First-principles data

According to PBEsol on HSE06 geometries, a rhodium interstitial in GaN (charge 0, spin 1/2, about C1 symmetry, nucleus: Ga with 3 N at 1.87 to 2.23 Å and 1 Rh at 2.21 Å, 2.21 Å from the atom with the most spin) (remark: the isotropic part lacks core polarization) has an A$_{iso}$(⁶⁹Ga) of 61.4 MHz and an axial hyperfine coupling constant b of ⁶⁹Ga (with A∥ = a + 2b) of 3.81 MHz.